Simulation summary

formula & symmetry & case & functional & remark & calculated energy gap between occupied and unoccupied states [eV] \\
\hline
beta-Mn$_{3}$Al$_{9}$Si & - & - & vdW-DF2 & doubtful: the moment doesn't fit the electron count, so bands are partly filled on this k-mesh & 0.000 \\
cubic antiperovskite Ca$_{3}$GeO & Pm-3m & Sb$_{Ge}$, 1 in 8 & optB88-vdW & - & 0.000 \\
CsRbSnI6 & F-43m & Ga substituting for Sn, 1 in 4 & PBEsol+U & - & 0.000 \\
MgCu$_{2}$SnSe$_{4}$ & I-42m & V$_{Se}^{0}$, 32-atom cell & DFT (PBEsol) & - & 0.155 \\
Cd$_{2}$Hg$_{2}$Zn$_{3}$Te$_{7}$ & Cm & Cd$_{Hg}^{0}$ (site 2 of 2), 42-atom cell & optB88-vdW & - & 0.160 \\
ordered InP$_{0.375}$As$_{0.25}$Sb$_{0.375}$ & Cm & - & DFT-LDA & - & 0.000 \\
Ag$_{4}$InBi & F-43m & Al$_{In}$, 1 in 4 & optB88-vdW & - & 0.000 \\
PdSe2 & Pa-3 & Pb substituting for Pd, 25% Pb & WC & - & 0.000 \\